DFT results

According to rev-vdW-DF2, Heusler Rh2MnSn in Fm-3m, No. 225 has a spin moment of rhodium of 0.00 Bohr magnetons and a spin moment of manganese of 3.69 Bohr magnetons.

According to AM05, pyrite-type rhodium diselenide in Pa-3, No. 205 has a spin moment of rhodium of 0.00 Bohr magnetons.

At the LDA level, full-Heusler Rh2MnGe shows a spin moment of rhodium of 0.00 Bohr magnetons and a spin moment of manganese of 3.24 Bohr magnetons.

At the B3LYP level, Rh2 Si1 in Pnma, No. 62 shows a spin moment of rhodium of 0.20 Bohr magnetons.